LuCuO3 (Pnma) by r2SCAN+U → calculated direct band gap 0.61 eV
Sc2Zr3N4 (P-3m1) by DFT (PBEsol) (remark: the magnetic order is undecided) → max. atomic moment 0.05 μ_B, magnetisation μ_0M 0.04 T, absolute spin polarisation at the Fermi level 32 %
Ba2Ge (#62) by r2SCAN+rVV10 → net spin moment 0.00 μB per atom
rock-salt magnesium sulfide by r2SCAN+rVV10 → calculated direct band gap 4.67 eV